{"formula": "zinc oxide", "case": "neutral interstitial H, 36-atom cell", "xc": "GGA-PBEsol", "largest shift of a host atom [Å]": 0.810}
{"formula": "IrRu", "sg": "P4/mmm", "case": "neutral interstitial H, 32-atom cell", "xc": "GGA-PBEsol", "largest shift of a host atom [Å]": 0.046}
{"formula": "CdPd₂La₂", "sg": "P4/mbm", "case": "neutral Pd self-interstitial, 30-atom cell", "xc": "GGA-PBEsol", "largest shift of a host atom [Å]": 0.567}
{"formula": "ordered GeS₀.₅Se₀.₅", "sg": "R3m", "case": "neutral interstitial H, 28-atom cell", "xc": "LDA", "largest shift of a host atom [Å]": 0.413}
{"formula": "InScO₃", "sg": "R3c", "case": "neutral interstitial Cu, 40-atom cell", "xc": "GGA-PBEsol", "largest shift of a host atom [Å]": 0.295}
{"formula": "ZnLi₆Cl₈", "sg": "Fm3̄m", "case": "neutral Cl self-interstitial, 30-atom cell", "xc": "GGA-PBEsol", "largest shift of a host atom [Å]": 1.814}
{"formula": "AlGaNP", "sg": "Pmm2", "case": "neutral Al vacancy defect, 32-atom cell", "xc": "GGA-PBEsol", "largest shift of a host atom [Å]": 0.636}
{"formula": "ordered Hf₀.₅Zr₀.₅O₂", "sg": "P4̄m2", "case": "neutral Zr self-interstitial, 24-atom cell", "xc": "GGA-PBE", "largest shift of a host atom [Å]": 0.202}
{"formula": "niobium iron antimonide half-Heusler", "case": "neutral interstitial Cu, 24-atom cell", "xc": "GGA-PBEsol", "largest shift of a host atom [Å]": 0.067}
{"formula": "Cd₃MgSe₂Te₂", "sg": "Pm", "case": "neutral Te self-interstitial, 32-atom cell", "xc": "GGA-PBEsol", "largest shift of a host atom [Å]": 1.428}
{"formula": "Si₁₃C₃", "sg": "Pm", "case": "neutral Si self-interstitial, 32-atom cell", "xc": "GGA-PBE", "largest shift of a host atom [Å]": 0.397}
{"formula": "Sb₂SSeTe", "sg": "R3m", "case": "neutral S self-interstitial, 35-atom cell", "xc": "PBE+D3(BJ)", "largest shift of a host atom [Å]": 1.177}